Simulation summary

[DFT-r2SCAN] RhZn2Zr3 (space group P4/mmm, No. 123): elastic constant (C11) = 172 GPa, elastic constant (C12) = 119 GPa, elastic constant (C13) = 110 GPa, elastic constant (C33) = 161 GPa, elastic constant (C44) = 41.5 GPa, elastic constant (C66) = 64.3 GPa